With rev-vdW-DF2//r2SCAN+rVV10, we obtain for Si(110), with one H on each top Si atom, after adsorbing 9.6 H per nm² (1.25 nm² cell) (remark: a rebuilt layer, which a real surface needn't reach; r2SCAN+rVV10 missed its lab check on level shifts) a surface-modification-induced change in vacuum level relative to the electrostatic potential at the slab center of 0.05 eV. With r2SCAN+rVV10, we obtain for chlorine-modified Y$_2$O$_3$(111) (bixbyite, bare starting surface, 1.5 substitutions/nm², each replacing one O with 2 Cl) (1.94 nm² cell) a surface-modification-induced change in vacuum level relative to the electrostatic potential at the slab center of 0.94 eV. With RPBE//r2SCAN+rVV10, we obtain for fluorinated m-ZrO$_2$(001), 7.5 bridging F nm⁻², after an uptake of 0.9 HF nm⁻² (1.07 nm² cell) a surface-modification-induced change in vacuum level relative to the electrostatic potential at the slab center of 0.05 eV. Calculations on initially bare α-quartz SiO2(0001), closed by siloxane bridges, after adsorbing 3.5 HF per nm² (1.44 nm² cell) with RPBE//r2SCAN+rVV10 (remark: a rebuilt layer, which a real surface needn't reach) yield a surface-modification-induced change in vacuum level relative to the electrostatic potential at the slab center of -0.32 eV. Calculations on H adsorbed on clean diamond C(100)-2×1 with unbuckled dimers, 11.9 atoms/nm² (1.01 nm² cell) with HSE06//r2SCAN+rVV10 (remark: r2SCAN+rVV10 missed its lab check on level shifts; r2SCAN+rVV10's magnetism here may be an artefact) yield a surface-modification-induced change in vacuum level relative to the electrostatic potential at the slab center of -2.10 eV. Calculations on initially pristine α-Al$_2$O$_3$(0001) after substitution of 2 F for each of 7.3 O atoms per nm² (1.37 nm² cell) with RPBE//r2SCAN+rVV10 (remark: a rebuilt layer, which a real surface needn't reach) yield a surface-modification-induced change in vacuum level relative to the electrostatic potential at the slab center of 2.64 eV. With HSE06//r2SCAN+rVV10, we obtain for anatase TiO$_2$(001) with 4.7 terminal OH nm⁻², after F substitution of 4.7 OH nm⁻² (1.28 nm² cell) a surface-modification-induced change in vacuum level relative to the electrostatic potential at the slab center of 0.97 eV. Calculations on hydroxylated rutile SnO2(110), with 4.7 terminal OH and 4.7 bridging OH per nm², after replacing 2.3 OH per nm² by Cl (1.29 nm² cell) with r2SCAN+rVV10 (remark: sensitive to the slab's thickness) yield a surface-modification-induced change in vacuum level relative to the electrostatic potential at the slab center of 0.52 eV. Calculations on initially bare Ge(100), with buckled dimers (p(2×2)), after adsorbing 12.5 H per nm² (1.28 nm² cell) with r2SCAN+rVV10 (remark: a rebuilt layer, which a real surface needn't reach; this method missed its lab check on level shifts) yield a surface-modification-induced change in vacuum level relative to the electrostatic potential at the slab center of -0.22 eV. With r2SCAN+rVV10, we obtain for HCl-treated bixbyite In$_2$O$_3$(111) (bare before treatment, 6.8 HCl/nm² adsorbed) (1.78 nm² cell) (remark: a rebuilt layer, which a real surface needn't reach) a surface-modification-induced change in vacuum level relative to the electrostatic potential at the slab center of 1.41 eV. Calculations on the fluorinated (111) face of MgO with 13.1 bridging fluorine atoms per square nanometer, after exchange of 3.3 oxygen atoms per square nanometer for 2 F each (0.92 nm² cell) with rev-vdW-DF2//r2SCAN+rVV10 (remark: a rebuilt layer, which a real surface needn't reach) yield a surface-modification-induced change in vacuum level relative to the electrostatic potential at the slab center of -0.14 eV. Calculations on HF/β-Si$_3$N$_4$(10$\bar{1}$0) (4.5 molecules nm⁻² adsorbed on the clean surface) (1.32 nm² cell) with rev-vdW-DF2//r2SCAN+rVV10 (remark: a rebuilt layer, which a real surface needn't reach) yield a surface-modification-induced change in vacuum level relative to the electrostatic potential at the slab center of -0.36 eV. Calculations on Si$_{0.5}$Ge$_{0.5}$(100)-(2×1), with one H on each dimer atom, after replacing 4.9 H per nm² by I (1.23 nm² cell) with r2SCAN+rVV10 (remark: one random arrangement of the alloy; this method missed its lab check on level shifts) yield a surface-modification-induced change in vacuum level relative to the electrostatic potential at the slab center of 0.75 eV. Calculations on AlN(10-10), with one NH2 on each top Al and one H on each top N, after adsorbing 2.2 HCl per nm² (0.93 nm² cell) with rev-vdW-DF2//r2SCAN+rVV10 yield a surface-modification-induced change in vacuum level relative to the electrostatic potential at the slab center of 1.21 eV. Calculations on initially bare wurtzite ZnO(10-10), after adsorbing 0.7 HCl per nm² (1.34 nm² cell) with RPBE//r2SCAN+rVV10 yield a surface-modification-induced change in vacuum level relative to the electrostatic potential at the slab center of 0.13 eV. Calculations on Cl-covered GaAs(110) at a coverage of 8.9 Cl atoms/nm², starting from the clean surface (1.35 nm² cell) with HSE06//r2SCAN+rVV10 (remark: a rebuilt layer, which a real surface needn't reach; r2SCAN+rVV10 missed its lab check on level shifts) yield a surface-modification-induced change in vacuum level relative to the electrostatic potential at the slab center of 1.00 eV. Calculations on a rearranged form of amorphous InGaZnO4 with OH, after adsorbing 5.2 HF per nm² (1.16 nm² cell) with rev-vdW-DF2//r2SCAN+rVV10 (remark: a rebuilt layer, which a real surface needn't reach; one patch of a glass that a learned potential made) yield a surface-modification-induced change in vacuum level relative to the electrostatic potential at the slab center of 0.79 eV. Calculations on a reconstruction of the F-bearing fluorinated ($\bar{1}$11) facet of m-HfO$_2$, with 3.1 O removed per nm² and 2 F put in place of each (1.31 nm² cell) with rev-vdW-DF2//r2SCAN+rVV10 (remark: a rebuilt layer, which a real surface needn't reach) yield a surface-modification-induced change in vacuum level relative to the electrostatic potential at the slab center of -0.16 eV. With HSE06//r2SCAN+rVV10, we obtain for restructured clean β-Ga$_2$O$_3$(010) after O-to-F exchange of 5.1 O nm⁻² at 2 F per O removed (1.37 nm² cell) (remark: a rebuilt layer, which a real surface needn't reach) a surface-modification-induced change in vacuum level relative to the electrostatic potential at the slab center of 0.14 eV. Calculations on the initially bare InP(110) surface at HF coverage of 6.1 nm⁻² (1.47 nm² cell) with RPBE//r2SCAN+rVV10 (remark: r2SCAN+rVV10 missed its lab check on level shifts) yield a surface-modification-induced change in vacuum level relative to the electrostatic potential at the slab center of 0.48 eV. With rev-vdW-DF2//r2SCAN+rVV10, we obtain for initially bare GaN(10-10), after adsorbing 4.1 HCl per nm² (0.99 nm² cell) a surface-modification-induced change in vacuum level relative to the electrostatic potential at the slab center of 1.22 eV.